| Compound | Symmetry | Functional | Result |
|---|---|---|---|
| MgHfPt | P4/nmm | DFT (r2SCAN) | electron occupation of the 5d subshell per hafnium atom 3.0; EF-referenced center of mass of the occupied Hf 5d partial DOS -2.82 eV; electron occupation of the 5d subshell per platinum atom 9.0; EF-referenced center of mass of the occupied Pt 5d partial DOS -4.23 eV |
| BaCaPt2Zn2 | P-3m1 | DFT (r2SCAN) | hyperbolic spectral bandwidth Δ(ħω) 0.00 eV; mean imaginary dielectric constant ε₂ due to interband transitions at wavelengths of 800 to 2500 nm 23 |